## MgBeS2 [Cm], holes
r²SCAN+SOC results
Seebeck coefficient at 900 K (doping 1e+18 per cm³): 748 μV/K
Seebeck coefficient at 900 K (doping 1e+19 per cm³): 550 μV/K
Seebeck coefficient at 900 K (doping 1e+20 per cm³): 354 μV/K
Seebeck coefficient at 900 K (doping 1e+21 per cm³): 179 μV/K

## tetragonal barium lutetium oxide (Ba2Lu2O5) [P4/mmm, tetragonal], valence-band holes
r²SCAN+SOC results
highest power factor over relaxation time (300 K): 14 ×10¹⁰ W/(m K² s)
highest power factor over relaxation time (600 K): 34 ×10¹⁰ W/(m K² s)
highest power factor over relaxation time (900 K): 45 ×10¹⁰ W/(m K² s)

## cubic indium gallium arsenide (InGa7As8) [F-43m, cubic], valence-band holes
r²SCAN+SOC results
remark: The undoped crystal's own electrons and holes change the coefficient by 10 μV/K or more up to 10¹⁸ per cm³ at 900 K, and the second set's often at heavier doping and lower temperature too. Those values hang on the gap, and on giving electrons and holes the same relaxation time. r2SCAN usually makes a gap too narrow. HSE06 gives these bands a gap of 1.00 eV
Seebeck coefficient at 300 K (doping 1e+18 per cm³): 443 μV/K
Seebeck coefficient at 300 K (doping 1e+19 per cm³): 251 μV/K
Seebeck coefficient at 300 K (doping 1e+20 per cm³): 102 μV/K
Seebeck coefficient at 300 K (doping 1e+21 per cm³): 40 μV/K

## tetragonal intermetallic MgZrPt2Bi2 [I-42d, tetragonal], T = 600 K
r²SCAN results
frequency below which heat is carried (50%): 38 cm-1
frequency below which heat is carried (90%): 72 cm-1